First-principles data

1. antiferrodistortive SrTiO3, ruthenium replacing titanium, charge +2, spin 1, about C1 symmetry, nucleus: Ti with 6 O at 1.88 to 2.01 Å, 3.93 Å from the atom with the most spin: PBEsol on HSE06 geometries (remark: not checked against measurements; some of the distortion may be the host's own) quadrupole coupling eQVzz/h of ⁴⁷Ti 9.16 MHz
2. wurtzite AlN (P63mc), O on N's site next to Ti on Al's site, charge +1, spin 1/2, about Cs symmetry, nucleus: Ti with 3 N at 1.94 to 2.07 Å and 1 O at 2.10 Å, part of the defect and with the most spin: HSE06 (remark: not checked against measurements) quadrupole coupling eQVzz/h of ⁴⁷Ti -31.0 MHz, field-gradient asymmetry η 0.32
3. rutile TiO2 (P4_2/mnm, No. 136), aluminum replacing titanium next to fluorine replacing oxygen, charge -1, spin 1/2, about C1 symmetry, nucleus: Ti with 6 O at 1.98 to 2.04 Å, with the most spin: DD-PBE0 on HSE06 geometries (remark: not checked against measurements) quadrupole coupling eQVzz/h of ⁴⁷Ti 24.2 MHz